Simulation summary

Al in Fm3̄m, adsorbed atomic O on the (111) surface, hcp-hollow O at the step of (332) (unreconstructed, 13.1 Å terraces, close-packed B steps with triangular microfacets), 1 O/8.5 Å of step, O–Al coordination 2 (terrace) + 1 (step edge) by DFT-PBEsol (remark: not checked against measurements; on a coarse k-mesh; may be a saddle) → energy relative to the most stable step site 0.21 eV